DFT (PBEsol) gives the band of the antisymmetric deformation of CH3 bonded to N (4 modes per cell) at the reacting site after the step O-H* + O-Hf(C5H5)(NMe2)2* → (O)2Hf(C5H5)(NMe2)* + HNMe2 (earlier: HfCp(NMe2)3 binds at O-H and loses NMe2 as HNMe2) on amorphous SiO2 surface with 4.1 OH groups per nm² (computational cell 1.5 nm² in area) (remark: such values missed their lab check in r2SCAN+rVV10; one small patch, and a learned potential made the glass; the product may have lower forms) an intensity-weighted harmonic frequency ΣI_iω_i/ΣI_i of 1419 cm^-1. rev-vdW-DF2 predicts that the band of the antisymmetric Si-H stretch of SiH3 bonded to Ge (one mode per cell) at the reacting site after the step SiH4(g) → SiH3* + H* (at two bonded surface atoms (bare Ge and bare Ge)) on Si(110) with adsorbed H covering the rest of the surface (computational cell 1.3 nm² in area) (remark: the product may have lower forms) has a harmonic wavenumber of 2168 cm^-1. r2SCAN meta-GGA gives Ta on Hf's site next to interstitial H in monoclinic HfO2 in P21/c (charge 0, C1 symmetry, local vibrational mode: the 3rd highest of 3) a harmonic wavenumber of 1021 cm^-1 and a harmonic frequency with ¹⁸O substituted for ¹⁶O at a nearby O site of 1018 cm^-1. r2SCAN+rVV10 gives the band of the O-H stretch of OH bonded to two Al (the higher in wavenumber of 2 such; 3 modes per cell) at the reacting site before the step O-H* + HfI4 → O-HfI3* + HI on hydroxylated α-Al2O3(0001), with 15.3 bridging OH per nm² (1.4 nm² cell) (remark: such values missed their lab check in r2SCAN+rVV10) an intensity-weighted harmonic frequency ΣI_iω_i/ΣI_i of 3865 cm^-1, a ν_anh (Morse estimate) of 3678 cm^-1 and a harmonic wavenumber with deuterium substituted for hydrogen of 2813 cm^-1.